Calculated properties

Task: estimate the r²SCAN+rVV10 result for Ac2TeSe2 (P-3m1, no. 164).
Answer: hole mass (in the ab plane) 0.70 m_e and hole mass (along c) 0.37 m_e